DFT results

trigonal CsAgPbF₆ (P312), at the lattice parameters of CsNaPbF₆; r2SCAN meta-GGA; mean nearest-neighbour distance: 2.208 Å; ⟨d⟩ from the Ag site to its 6 NNs: 2.409 Å
rhombohedral ordered Sc₀.₅In₀.₅N (R3̄m), (0001)-plane biaxial strain: +0.8%; DD-RSH-CAM; calculated energy band gap: 3.09 eV
Pd5Ge (C2/m); r2SCAN meta-GGA; formation enthalpy: -0.28 eV per atom
TiTa2Ru (F-43m), at 9 GPa; MS2; atomic volume: 15.4 Å³ per atom
trigonal HgZn₃Se₂Te₂ (P3m1), +1.5% [112̄0] uniaxial strain; r2SCAN meta-GGA; lowest optical phonon frequency at Γ (imaginary shown as negative): 21.06 cm^-1
orthorhombic LuMg₅Pd₃Zn₃ (Imm2); GGA-PBEsol; calculated energy band gap: 0.00 eV
monoclinic ZnSiPAs (Cc); PBEsol+D3(BJ); hole effective mass (harmonic mean over directions): 0.210 m_e
triclinic SbSeH (P1̄); r2SCAN+rVV10; atomic volume: 22.0 Å³ per atom
orthorhombic ordered Mg₀.₇₅Cd₀.₂₅F₂ (Immm); HSE06 hybrid DFT (remark: doubtful: it includes the strain energy of another functional's geometry); formation energy referenced to the P42/mnm phases of MgF₂ and CdF₂: 29.17 meV/atom
rhombohedral KRhSSe (R3m); PET-MAD-S 1.6 (machine-learned potential); lowest optical phonon frequency at Γ (imaginary shown as negative): 105.7 cm^-1; κl,avg (300 K): 6.913 W/mK; lattice thermal conductivity perpendicular to the c axis at 300 K: 9.058 W/mK; lattice thermal conductivity in the c direction at 300 K: 2.623 W/mK; orientation-averaged phonon thermal conductivity at 300 K for isotopically pure material: 7.025 W/mK
Sr2CrNbO6 (C2/m), at 2 GPa; HSE06 hybrid DFT (remark: not the ground state); unit-cell parameter a: 9.593 Å; cell length b: 5.537 Å; unit-cell parameter c: 5.556 Å; crystallographic density Dx: 5.744 g/cc; mean nearest-neighbour distance: 2.087 Å; d_min(O–first shell): 1.964 Å
rhombohedral TiSnPtS₆ (R3); HSE06+D3(BJ); formation enthalpy: -0.84 eV per atom
cubic Sr₂LuBiO₆ (Fm3̄m); DFT-LDA; electron band mass: 0.29 m_e
rhombohedral Cd₂Hg₂Se₃Te (R3m); r2SCAN meta-GGA; lowest optical phonon frequency at Γ (imaginary shown as negative): 17.94 cm^-1
monoclinic LaThN₂I (P2₁/m); HISS+SOC; atomic volume: 25.9 Å³ per atom
trigonal ZnTiTeO₆ (P312); DFT-LDA (remark: doubtful: it includes the strain energy of another functional's geometry); formation enthalpy: -2.08 eV per atom